Calculated properties

Crystal  Symmetry  Functional  Remark  E − E(P43212) [meV atom⁻¹]
silicon(IV) oxide  I4₁/amd  PBE+D3(BJ)  doubtful: it includes the strain energy of another functional's geometry  8.86
4H-germanium  P6₃/mmc  DFT-PBEsol  doubtful  -94.53